Calculated properties

r2SCAN+rVV10 predicts that hexagonal Zn(10$\bar{1}$0) on rhombohedral ZnPdF$_6$(01$\bar{1}$2) has a shortest interfacial contact distance of 1.94 Å and an interface dipole (ID) of -3.43 eV.

DFT-r2SCAN gives a film of VIr on Ge(110) a specific interfacial energy of 0.80 J m⁻².

r2SCAN with hybrid band edges gives amorphous Ba0.5Zr0.5O1.29N0.14 on 4H-SiC (remark: a learned potential made the glass; this method failed a lab check: barrier for electrons) an electron injection barrier of 0.307 eV.

r2SCAN+rVV10 predicts that CsCl-type TmTl(111) on hexagonal Nb$_2$AlC(0001) has an interface separation energy of 3.11 J m⁻², a shortest interfacial contact distance of 3.03 Å and a contact potential of -1.71 eV.

r2SCAN+rVV10 gives 1T-PdTe$_2$(0001) on orthorhombic NiSi(001) an interface separation energy of 1.38 J m⁻², a shortest interfacial contact distance of 2.47 Å and a contact potential of 0.27 eV.

r2SCAN+rVV10 gives Fm-3m Na2Se(111) on Pmn21 Ag3PSe4(010) an interface separation energy of 0.41 J m⁻², a shortest interfacial contact distance of 2.54 Å and an interface dipole (ID) of -1.73 eV.

DFT-r2SCAN gives a film of Cd on Si(001) a specific interfacial energy of 0.85 J m⁻².

HSE06 with r2SCAN's spin-orbit shift predicts that the 2D heterostructure GaSe/PbFI has a calculated band gap of PbFI of 2.774 eV and a calculated band gap of GaSe of 2.983 eV.

r2SCAN+rVV10 predicts that the 2D heterostructure PtTeSe/phosphorene has an interface binding energy of 18.82 meV/Å^2, an interlayer separation of 3.308 Å and an interfacial dipole shift of 0.111 eV.

r2SCAN+rVV10 gives Cmcm YGe3(010) on Pbca ZnSb(100) a shortest interfacial contact distance of 2.74 Å and an interface dipole (ID) of -2.10 eV.

r2SCAN+rVV10 predicts that α-BiNbO$_4$(010) on mullite-type Bi$_2$Al$_4$O$_9$(010) has an interface separation energy of 0.64 J m⁻², a shortest interfacial contact distance of 2.17 Å and an interface dipole (ID) of -0.40 eV.

r2SCAN+rVV10 with HSE06 band edges predicts that a film of cubic LaRu$_2$(100) on hexagonal GaN(11$\bar{2}$0) (remark: this method failed a lab check: a barrier's change between two metals on one substrate) has an electron injection barrier of 1.22 eV and a hole injection barrier of 1.98 eV.